Calculated properties

Q: What does Stillinger-Weber (force field) give for Hg₂Cd₂S₂TeSe [Cm, No. 8] (ordered Cm structure)?
A: The Hill shear modulus is 24.42 GPa, the VRH-averaged elastic modulus E is 63.78 GPa, the highest phonon frequency at q = 0 for the cell used in the calculation is 355.5 cm-1, the total-energy difference E − E(ordered R3m) is -19.48 meV/atom, the VRH Poisson's ratio is 0.306 and the longitudinal acoustic velocity (polycrystalline average) is 3.605 km/s.

Task: estimate the MACE-MPA-0 (machine-learned potential) result for TiNi2 [Fd-3m].
Answer: Hill shear modulus 80.18 GPa, VRH-averaged elastic modulus E 209.1 GPa, elastic stiffness coefficient c11 254.2 GPa, elastic stiffness coefficient c12 139.7 GPa, elastic stiffness coefficient c44 100.5 GPa and VRH Poisson's ratio 0.304

Q: What does MACE-MPA-0 (machine-learned potential) give for VW [Pm-3m, No. 221]?
A: The Hill shear modulus is 73.92 GPa, the VRH-averaged elastic modulus E is 204.5 GPa, the total energy with respect to the Cmmm structure is -5.92 meV/atom, the VRH Poisson's ratio is 0.383, the longitudinal acoustic velocity (polycrystalline average) is 5.427 km/s and the vt (polycrystal) is 2.361 km/s.

Task: estimate the LDA result for CaNiO [P4₂/mmc, No. 131] (at the lattice parameters of CaNiN).
Answer: Hill shear modulus 53.61 GPa, VRH-averaged elastic modulus E 139.2 GPa, elastic stiffness coefficient c11 351.8 GPa, elastic stiffness coefficient c12 68.07 GPa, elastic stiffness coefficient c33 130.1 GPa and elastic stiffness coefficient c44 36.16 GPa